Calculated properties

The (10-10) surface of Pd3AgCu2 (P-3m1) (7.1 Å film) was studied in r²SCAN, where its mean distance to the nearest neighbour equals 2.561 Å, its distance between the film's outermost nuclei equals 6.128 Å and its shortest distance between two atoms equals 2.459 Å.

Within r²SCAN, a (100)-oriented surface of tetragonal MoPd₈ intermetallic (I4/mmm) (8.2 Å film) is found to have a mean distance to the nearest neighbour of 2.676 Å, a distance between the film's outermost nuclei of 6.811 Å and a shortest distance between two atoms of 2.646 Å.

Within r²SCAN, a (001)-oriented surface of monoclinic ZrTaO₄ (zirconium tantalum oxide) (P2₁/c) (10.5 Å film) is found to have a mean distance to the nearest neighbour of 1.968 Å, a distance between the film's outermost nuclei of 9.361 Å and a shortest distance between two atoms of 1.866 Å.

Within r²SCAN, the (101) surface of Hf4InSn (P4/mcc) (4.3 Å film) is found to have a mean distance to the nearest neighbour of 2.956 Å, a distance between the film's outermost nuclei of 3.384 Å and a shortest distance between two atoms of 2.916 Å.

Within r²SCAN, a (110)-oriented surface of tetragonal Ba₅CaMg₄ intermetallic (P4/mmm) (12.2 Å film) is found to have a mean distance to the nearest neighbour of 3.653 Å, a distance between the film's outermost nuclei of 9.683 Å and a shortest distance between two atoms of 3.556 Å.

A (101)-oriented surface of tetragonal Pt₂Ag₃ intermetallic (I4/mmm) (8.3 Å film) was studied in r²SCAN, where its mean distance to the nearest neighbour equals 2.718 Å, its distance between the film's outermost nuclei equals 7.236 Å and its shortest distance between two atoms equals 2.571 Å.

The (010) surface of BaYNO (Pca21) (8.4 Å film) was studied in HSE06, where its mean distance to the nearest neighbour equals 2.294 Å, its distance between the film's outermost nuclei equals 6.126 Å and its shortest distance between two atoms equals 2.193 Å.

The (100) surface of AuCu (I41/amd) (11.3 Å film) was studied in r²SCAN, where its mean distance to the nearest neighbour equals 2.634 Å, its distance between the film's outermost nuclei equals 9.531 Å and its shortest distance between two atoms equals 2.585 Å.

Within r²SCAN, the (100) surface of SnTe5 (P2/m) (21.9 Å film) is found to have a mean distance to the nearest neighbour of 2.942 Å, a distance between the film's outermost nuclei of 20.42 Å and a shortest distance between two atoms of 2.804 Å.

Within r²SCAN, a (100)-oriented surface of tetragonal Mg₂AgGaS₄ (magnesium silver gallium sulfide) (I4̄2m) (14.2 Å film) is found to have a mean distance to the nearest neighbour of 2.321 Å, a distance between the film's outermost nuclei of 14.53 Å and a shortest distance between two atoms of 2.189 Å.

Within r²SCAN, the (010) surface of Pb5CdS6 (C2/m) (18.5 Å film) is found to have a mean distance to the nearest neighbour of 2.791 Å, a distance between the film's outermost nuclei of 16.43 Å and a shortest distance between two atoms of 2.622 Å.

A (110)-oriented surface of tetragonal Y₃Cu₂Al intermetallic (P4/mmm) (4.9 Å film) was studied in r²SCAN, where its mean distance to the nearest neighbour equals 2.784 Å, its distance between the film's outermost nuclei equals 2.804 Å and its shortest distance between two atoms equals 2.733 Å.

A (110)-oriented surface of tetragonal GaSn₂Bi intermetallic (I4̄2d) (6.8 Å film) was studied in PBEsol, where its mean distance to the nearest neighbour equals 2.746 Å, its distance between the film's outermost nuclei equals 5.500 Å and its shortest distance between two atoms equals 2.669 Å.

Within r²SCAN, a (0001)-oriented surface of trigonal WCuAl intermetallic (P3₁12) (6.4 Å film) is found to have a mean distance to the nearest neighbour of 2.593 Å, a distance between the film's outermost nuclei of 4.650 Å and a shortest distance between two atoms of 2.485 Å.

A (010)-oriented surface of monoclinic Na₂US₃ (sodium uranium sulfide) (C2/m) (11.9 Å film) was studied in PBEsol, where its mean distance to the nearest neighbour equals 2.657 Å, its distance between the film's outermost nuclei equals 10.27 Å and its shortest distance between two atoms equals 2.497 Å.

A (110)-oriented surface of monoclinic Ba₃Zn₄Ge₂ (barium zinc germanide) (C2/m) (16.5 Å film) was studied in r²SCAN, where its mean distance to the nearest neighbour equals 2.785 Å, its distance between the film's outermost nuclei equals 15.57 Å and its shortest distance between two atoms equals 2.396 Å.

Within HSE06, a (112̄0)-oriented surface of rhombohedral BaSrPBr (R3m) (6.8 Å film) is found to have a mean distance to the nearest neighbour of 3.001 Å, a distance between the film's outermost nuclei of 4.605 Å and a shortest distance between two atoms of 2.875 Å.

The (10-10) surface of Sc2GeS (R-3m) (4.3 Å film) was studied in r²SCAN, where its mean distance to the nearest neighbour equals 2.587 Å, its distance between the film's outermost nuclei equals 3.546 Å and its shortest distance between two atoms equals 2.509 Å.

A (110) surface slab of WRu₃Al₂ intermetallic (about 8 Å thick ({110} on the underlying cubic axes), with Ni for the outermost Al) was studied in PBEsol, where its mean distance to the nearest neighbour equals 2.500 Å, its height between the outermost atoms equals 6.415 Å and its distance from a replaced site to the nearest atom of the rest of the film equals 2.467 Å.

Within r²SCAN, the (10-11) surface of Pt2CuIn4 (R-3m) (11.0 Å film) is found to have a mean distance to the nearest neighbour of 2.650 Å, a distance between the film's outermost nuclei of 9.310 Å and a shortest distance between two atoms of 2.544 Å.

A (001)-oriented surface of cubic AuBiTe (gold bismuth telluride) (P2₁3) (10.3 Å film) was studied in r²SCAN, where its mean distance to the nearest neighbour equals 2.827 Å, its distance between the film's outermost nuclei equals 9.377 Å and its shortest distance between two atoms equals 2.796 Å.

Within r²SCAN, a (110)-oriented surface of tetragonal NiAl₄ intermetallic (I4/mmm) (5.9 Å film) is found to have a mean distance to the nearest neighbour of 2.593 Å, a distance between the film's outermost nuclei of 4.091 Å and a shortest distance between two atoms of 2.382 Å.

Within PBEsol, a (110)-oriented surface of tetragonal InSn₂Te₄ (indium tin telluride) (I4̄2d) (7.4 Å film) is found to have a mean distance to the nearest neighbour of 2.896 Å, a distance between the film's outermost nuclei of 5.599 Å and a shortest distance between two atoms of 2.863 Å.

A (010)-oriented surface of monoclinic PtPdSi₂ (platinum palladium silicide) (P2₁/m) (7.1 Å film) was studied in r²SCAN, where its mean distance to the nearest neighbour equals 2.379 Å, its distance between the film's outermost nuclei equals 5.297 Å and its shortest distance between two atoms equals 2.336 Å.

A (010)-oriented surface of orthorhombic HgZn₂Te₃ (mercury zinc telluride) (Imm2) (19.7 Å film) was studied in HSE06, where its mean distance to the nearest neighbour equals 2.666 Å, its distance between the film's outermost nuclei equals 18.33 Å and its shortest distance between two atoms equals 2.598 Å.

Within HSE06, the (100) surface of Mg2SnSiAs4 (I-4) (12.0 Å film) is found to have a mean distance to the nearest neighbour of 2.466 Å, a distance between the film's outermost nuclei of 11.92 Å and a shortest distance between two atoms of 2.342 Å.

Within PBEsol, a (111) surface slab of platinum (about 9 Å thick, with Pd for the outermost Pt) is found to have a mean distance to the nearest neighbour of 2.750 Å, a height between the outermost atoms of 6.732 Å and a distance from a replaced site to the nearest atom of the rest of the film of 2.750 Å.

Within PBEsol, a (010)-oriented surface of monoclinic silicon carbide (Cm) (4.4 Å film) is found to have a mean distance to the nearest neighbour of 1.762 Å, a distance between the film's outermost nuclei of 4.122 Å and a shortest distance between two atoms of 1.536 Å.

Within r²SCAN, the (10-10) surface of CaPt2In (P63/mmc) (11.8 Å film) is found to have a mean distance to the nearest neighbour of 2.755 Å, a distance between the film's outermost nuclei of 10.32 Å and a shortest distance between two atoms of 2.635 Å.

Within PBEsol, a (101̄0) surface slab of Hf₃RhCo₂Al₃ intermetallic (about 12 Å thick (on the ordered crystal's own axes), with Zr for the outermost Hf) is found to have a mean distance to the nearest neighbour of 2.514 Å, a height between the outermost atoms of 10.53 Å and a distance from a replaced site to the nearest atom of the rest of the film of 2.470 Å.

A (001)-oriented surface of monoclinic Sr₄GaBi intermetallic (C2/c) (12.3 Å film) was studied in r²SCAN, where its mean distance to the nearest neighbour equals 3.266 Å, its distance between the film's outermost nuclei equals 10.79 Å and its shortest distance between two atoms equals 3.178 Å.

A (112̄0)-oriented surface of rhombohedral NiB₄ (nickel boride) (R3̄m) (5.8 Å film) was studied in r²SCAN, where its mean distance to the nearest neighbour equals 1.717 Å, its distance between the film's outermost nuclei equals 4.204 Å and its shortest distance between two atoms equals 1.619 Å.